DFT results

| formula | space group | system | method | remark | result | expt. |
|---|---|---|---|---|---|---|
| C10H8 | P21/c | - | HSE06+BSE | - | binding energy of the lowest Q = 0 exciton 1.352 eV; energy of the first bright exciton 3.146 eV; index of refraction n at a wavelength of 589 nm accounting for electron-hole attraction 1.965 | - |
| GeF4 | C2/c, No. 15 | (010) in-plane biaxial strain of +2% | HSE06+BSE | - | binding energy of the lowest Q = 0 exciton 3.875 eV; energy of the first bright exciton 5.219 eV; index of refraction n at a wavelength of 589 nm accounting for electron-hole attraction 1.431 | - |
| palmierite-type Sr3V2O8 | - | uniaxial strain ∥ [1-100]: -1.5% | HSE06+BSE | - | binding energy of the lowest Q = 0 exciton 1.910 eV; energy of the first bright exciton 3.927 eV; index of refraction n at a wavelength of 589 nm accounting for electron-hole attraction 2.028 | - |
| K2TlPO4 | Imm2, No. 44 | - | G0W0+BSE | - | binding energy of the lowest Q = 0 exciton 0.951 eV; energy of the first bright exciton 4.888 eV; strong-absorption onset (α = 10 μm⁻¹) 4.759 eV; reflectivity R(λ = 589 nm) 8.893 %; index of refraction n for 589 nm light 1.850 | - |
| scheelite-type BaMoO4 | - | uniaxial strain ∥ [100]: -1.5% | HSE06+BSE | - | binding energy of the lowest Q = 0 exciton 2.035 eV; energy of the first bright exciton 3.984 eV; index of refraction n at a wavelength of 589 nm accounting for electron-hole attraction 1.941 | - |
| Cs2NaYbI6 | Fm-3m, No. 225 | - | HSE06+BSE | - | binding energy of the lowest Q = 0 exciton 1.033 eV; index of refraction n at a wavelength of 589 nm accounting for electron-hole attraction 2.146 | - |
| ZnBH5 | C2/c | - | HSE06+BSE | - | binding energy of the lowest Q = 0 exciton 0.542 eV; index of refraction n at a wavelength of 589 nm accounting for electron-hole attraction 2.091 | - |
| AgCN | R3m, No. 160 | (11-20) in-plane biaxial strain of +1% | G0W0+BSE | - | binding energy of the lowest Q = 0 exciton 1.060 eV; energy of the first bright exciton 5.052 eV; index of refraction n at a wavelength of 589 nm accounting for electron-hole attraction 1.868 | unstrained AgCN (R3m): refractive index 1.94 (at 589 nm, along c, 298 K) |
| post-aragonite CaCO3 | - | external pressure of 6 GPa | HSE06+BSE | - | binding energy of the lowest Q = 0 exciton 1.735 eV; energy of the first bright exciton 5.816 eV; index of refraction n at a wavelength of 589 nm accounting for electron-hole attraction 1.862 | CaCO3 (calcite) at ambient pressure: refractive index 1.658 (at 589 nm, one index of a birefringent crystal) |
| C6H10N4O | P-1 | at 1 GPa | HSE06+BSE | - | binding energy of the lowest Q = 0 exciton 2.748 eV; energy of the first bright exciton 3.708 eV | - |
| C4H10N4O2 | P2_1/c, No. 14 | strained +3.6% in shear between [010] and [001] | HSE06+BSE | - | binding energy of the lowest Q = 0 exciton 1.439 eV; energy of the first bright exciton 4.886 eV; index of refraction n at a wavelength of 589 nm accounting for electron-hole attraction 1.763 | - |
| Kr | P6_3/mmc, No. 194 | uniaxial strain ∥ [1-100]: -1% | HSE06+BSE | - | binding energy of the lowest Q = 0 exciton 2.004 eV; energy of the first bright exciton 6.635 eV; index of refraction n at a wavelength of 589 nm accounting for electron-hole attraction 1.453 | unstrained Kr (fcc, Fm-3m): exciton binding energy 1.53 eV (Wannier series Rydberg, fitted for n >= 2); unstrained Kr (solid, Fm-3m): refractive index 1.367 (at 589 nm, 67 K) |
| MgSnCl6 | P312, No. 149 | - | HSE06+BSE | - | binding energy of the lowest Q = 0 exciton 0.816 eV; energy of the first bright exciton 2.491 eV | - |
| AlSCl | R3m, No. 160 | uniaxial strain ∥ [11-20]: +1.6% | HSE06+BSE | - | binding energy of the lowest Q = 0 exciton 0.533 eV; energy of the first bright exciton 4.473 eV; strong-absorption onset (α = 10 μm⁻¹) 4.402 eV; reflectivity R(λ = 589 nm) 12.65 %; index of refraction n for 589 nm light 2.104 | - |
| Mg4PbSiO8 | P3m1, No. 156 | - | HSE06+BSE | - | binding energy of the lowest Q = 0 exciton 1.046 eV; energy of the first bright exciton 2.897 eV; strong-absorption onset (α = 10 μm⁻¹) 2.789 eV; reflectivity R(λ = 589 nm) 10.57 %; index of refraction n for 589 nm light 1.964 | - |
| Sr4TaNbN2O6 | Amm2 | - | HSE06+BSE | doubtful: the k-mesh, or the interpolation on it, may be too coarse | binding energy of the lowest Q = 0 exciton 0.460 eV; energy of the first bright exciton 1.430 eV | - |
| K4WO5 | I4, No. 79 | - | HSE06+BSE | - | binding energy of the lowest Q = 0 exciton 1.612 eV; energy of the first bright exciton 3.696 eV; index of refraction n at a wavelength of 589 nm accounting for electron-hole attraction 1.825 | - |
| Sc2Si4O11 | P-1, No. 2 | uniaxial strain ∥ [100]: -1.6% | G0W0+BSE | - | binding energy of the lowest Q = 0 exciton 1.695 eV; energy of the first bright exciton 6.293 eV; index of refraction n at a wavelength of 589 nm accounting for electron-hole attraction 1.622 | - |
| RbLiMoO4 | P31c, No. 159 | (0001) in-plane biaxial strain of +0.5% | HSE06+BSE | - | binding energy of the lowest Q = 0 exciton 3.203 eV; energy of the first bright exciton 4.183 eV; index of refraction n at a wavelength of 589 nm accounting for electron-hole attraction 1.718 | - |
| zircon-type LuVO4 | - | (001) in-plane biaxial strain of +3% | HSE06+BSE | doubtful | binding energy of the lowest Q = 0 exciton 1.248 eV; energy of the first bright exciton 4.052 eV; index of refraction n at a wavelength of 589 nm accounting for electron-hole attraction 2.139 | - |
| CSe2 | R-3m, No. 166 | - | HSE06+BSE | - | binding energy of the lowest Q = 0 exciton 2.350 eV; energy of the first bright exciton 2.650 eV | - |
| Sr2CaBr6 | C2/m, No. 12 | uniaxial strain ∥ [001]: +1.5% | HSE06+BSE | - | binding energy of the lowest Q = 0 exciton 0.687 eV; index of refraction n at a wavelength of 589 nm accounting for electron-hole attraction 1.919 | - |
| Mg2SiO4 | P-3m1 | -0.8% biaxial strain in the (0001) plane | HSE06+BSE | - | binding energy of the lowest Q = 0 exciton 0.753 eV; index of refraction n at a wavelength of 589 nm accounting for electron-hole attraction 1.717 | unstrained Mg2SiO4 (olivine): refractive index 1.651 (at 589 nm, mean index) |
| monoclinic benzene (C6H6) | P21/c | at 1 GPa | HSE06+BSE | - | binding energy of the lowest Q = 0 exciton 1.900 eV; index of refraction n at a wavelength of 589 nm accounting for electron-hole attraction 1.944 | - |